DFT (PBEsol) gives CoAg2Cu (Ama2) (+2% uniaxial strain along [010], other dimensions held) a nearest-neighbor distance averaged over all atoms of 2.564 Å, a shortest bond length from Cu to its first coordination sphere of 2.498 Å and a longest Cu bond length in the first coordination shell of 3.072 Å.
r²SCAN+rVV10 gives orthorhombic WMo3S8 (Pmm2, #25) a density of 5.572 g cm⁻³, a nearest-neighbor distance averaged over all atoms of 2.404 Å, a unit-cell edge length a of 3.174 Å, a b of 12.43 Å, a lattice parameter c of 5.499 Å and a mean distance d_avg of the 3 nearest atoms from the S site of 2.405 Å.
DFT-LDA gives hexagonal MgZn (P63/mmc, #194) (+2% biaxial strain in the (0001) plane, other dimensions held) an average DOS within approximately ±0.4 eV of the Fermi level of 0.321 states/eV per atom.
DFT (PBEsol) predicts that tetragonal GeSi3 (P-4m2, #115) (+3.6% biaxial strain in the (100) plane, other dimensions held) has a ΔE vs. the undeformed cell of 33.44 meV atom⁻¹ and an average of the two in-plane principal stresses (tension taken as positive) of 6.710 GPa.